First-principles data

Cu (Fm-3m), cleavage through a sheet of Y on Cu sites in the (111) plane, 4.52 Y per nm² or 1 per 4 primitive cells of the plane, neutral cell, cut between atomic planes 2.06 Å apart
functional: r2SCAN
remark: this method missed its lab check
relaxed ΔW_sep per Y atom (bulk-to-surface E_seg, negative if embrittling): -2.07 eV
change in relaxed work of separation ΔW_sep/W_sep,0 relative to the pure crystal: -47.8 %